Simulation summary

r2SCAN gives a substitutional Cu impurity at the Zn site (Cu_Zn) (site 2 of 2) in monoclinic BHO4Zn2 (P2_1) (1 in 8) a substitution energy E_sub of 2.4 eV.
PBEsol predicts that a substitutional Zn impurity at the Cr site (Zn_Cr) in rhombohedral CrH6Na3 (R-3) (1 in 7) has a substitution energy E_sub of 2.1 eV.
r²SCAN+D3(BJ) predicts that a substitutional In impurity at the Zn site (In_Zn) in orthorhombic Cu2S4SiZn (1 in 4) has a substitution energy E_sub of 1.7 eV.
AM05 gives a substitutional Au dopant (Au_Fe) in fcc Fe (Fm-3m) (1 in 27) (remark: doubtful: it includes the strain energy of another functional's geometry) a substitution energy E_sub of 0.4 eV.
MACE-MPA-0 (machine-learned potential) predicts that a substitutional Pb impurity at the Al site (Pb_Al) in tetragonal AlRh3 (P4/mbm) (1 in 8) has a substitution energy E_sub of 2.6 eV.
PBEsol gives Sn substituting for Al (site 2 of 3) in Ti2Cu3Al3 (Pmmm) (1 in 12) a substitution energy E_sub of -0.1 eV.
r2SCAN predicts that Co substituting for Ir in Ba6IrPt2 (R-3) (1 in 4) has a substitution energy E_sub of 2.2 eV.
r²SCAN+SOC predicts that a substitutional Bi impurity at the Sb site (Bi_Sb) (next to 3 Ca, 1 Hf and 2 Zr) in monoclinic Ca2HfSb4Zr (P2/m) (1 in 16) (remark: doubtful: it includes the strain energy of another functional's geometry) has a substitution energy E_sub of 0.6 eV.
BEEF-vdW gives a substitutional Si impurity at the C site (Si_C) (next to 6 Ti) in rhombohedral C2N2NbTi3 (R3m) (1 in 8) (remark: doubtful: it includes the strain energy of another functional's geometry) a substitution energy E_sub of 3.5 eV.
r2SCAN gives a substitutional Ge impurity at the Al site (Ge_Al) in γ-AlTi (P4/mmm) (1 in 16) a substitution energy E_sub of -0.2 eV.
PET-OMat-S (machine-learned potential) gives Pd substituting for Pt (4-fold site) in La2CoPt3Ge4 (C222) (1 in 9) a substitution energy E_sub of 0.3 eV.
PBEsol predicts that a substitutional Mo impurity at the Nb site (Mo_Nb) in trigonal C6NbTa5 (P-3m1) (1 in 4) has a substitution energy E_sub of 1.4 eV.
r²SCAN+rVV10 predicts that a substitutional N impurity at the O site (N_O) in rhombohedral B2BaO6Pb (R-3) (1 in 24) (remark: doubtful: it includes the strain energy of another functional's geometry) has a substitution energy E_sub of 4.7 eV.
HSE06+D3(BJ) predicts that a substitutional Rh impurity at the Hf site (Rh_Hf) in monoclinic HfSe3 (P2_1/m) (1 in 8) (remark: doubtful: it includes the strain energy of another functional's geometry) has a substitution energy E_sub of 5.0 eV.
HSE06 predicts that a substitutional Ti impurity at the Zn site (Ti_Zn) in hexagonal TeZn (P6_422) (1 in 12) (remark: doubtful: it includes the strain energy of another functional's geometry) has a substitution energy E_sub of -0.2 eV.
r²SCAN+D3(BJ) gives As substituting for Se (site 2 of 4) in TiMo3Se8 (P-6m2) (1 in 24) a substitution energy E_sub of 1.5 eV.
PET-MAD-S 1.6 (machine-learned potential) predicts that As substituting for Bi in Mg3Rh3Bi (R-3m) (1 in 4) has a substitution energy E_sub of -0.7 eV.
SevenNet-l3i5 (machine-learned potential) gives F substituting for O in LaRu4Cu3O12 (Im-3) (1 in 24) a substitution energy E_sub of -0.6 eV.
HSE06 predicts that a substitutional Hf impurity at the Zr site (Hf_Zr) in cubic NiPdSnZr (F-43m) (1 in 8) (remark: doubtful: it includes the strain energy of another functional's geometry) has a substitution energy E_sub of 0.1 eV.
PET-MAD-S 1.6 (machine-learned potential) gives a substitutional Ti impurity at the vanadium site (Ti_V) in Cr3Si-type NiV3 (1 in 24) a substitution energy E_sub of 0.1 eV.
HSE06 predicts that a substitutional Sb impurity at the Ge site (Sb_Ge) (site 4 of 6) in monoclinic Ge3Si (P2_1/m) (1 in 24) (remark: doubtful: it includes the strain energy of another functional's geometry) has a substitution energy E_sub of 1.1 eV.
BEEF-vdW gives a substitutional Br impurity at the Se site (Br_Se) (site 1 of 4) in trigonal HfSeTe (P3m1) (1 in 16) a substitution energy E_sub of 0.1 eV.
r2SCAN gives Pb substituting for Sb in BaAgSbSe3 (P21/m) (1 in 4) a substitution energy E_sub of -0.4 eV.
PBEsol predicts that a substitutional Pb impurity at the In site (Pb_In) (12-fold site) in monoclinic In2PdSc (C2/m) (1 in 16) has a substitution energy E_sub of 0.3 eV.